Simulation summary

crystal & space group & system & functional & CBM depth below vacuum [eV] & observed \\
\hline
Ag6VF12 (10-11) & R-3, rhombohedral & terminated by AgF2 over Ag, from the bulk band edges & r²SCAN & 6.2 & - \\
potassium heptafluoroprotactinate(V) (K2PaF7) & C2/c, monoclinic & (0 0 1) slab, terminated by a half layer of F over a half layer of F and F, from the bulk band edges & r²SCAN & 4.9 & - \\
SrFeF5 (0 0 1) & P21/c, monoclinic & terminated by F over F and F, from the bulk band edges & r2SCAN+U & 4.7 & - \\
γ-tellurium dioxide (0 0 1) & - & terminated by O over Te, from the bulk band edges & r²SCAN & 3.8 & - \\
rubidium trisulfide (Rb2S3) & Cmc21, orthorhombic & (0 1 0) slab, terminated by S over 2 S, from the bulk band edges & r2SCAN+rVV10 & 3.1 & - \\
GaIrS (0 1 1) & Pmn21, orthorhombic & terminated by a half layer of S over Ga, from the bulk band edges & HSE & 4.1 & - \\
chalcopyrite zinc tin phosphide (1 1 0) & - & terminated by P over ZnSn, from the bulk band edges & r²SCAN & 4.1 & ZnSnP2 (chalcopyrite, I-42d): electron affinity 4.25 eV \\
Cu3Mo2O9 (1 0 1) & Pnma, orthorhombic & terminated by 2 O (out of 3 O) over Cu, 2 O (out of 3 O), Mo (out of MoO), O (out of MoO), O (out of 3 O), Mo, O (out of 3 O) and O, from the bulk band edges & r²SCAN & 6.0 & - \\
InAl3P4 (1 0 0) & P-43m, cubic & terminated by a half layer of InAl over 2 P, from the bulk band edges & r²SCAN & 3.7 & - \\
Ba3Y2Cu2PtO10 (1 0 0) & C2/m, monoclinic & terminated by YO2 over O, from the bulk band edges & HSE & 1.0 & - \\
lead fluoride (PbF2) & Fm-3m, cubic & (1 1 1) slab, terminated by F over Pb, from the bulk band edges & r²SCAN & 2.1 & - \\
Cs2H2SiP4O14 & P-1 & (001) surface, ending in O over Cs, from the bulk band edges & r²SCAN & 0.8 & - \\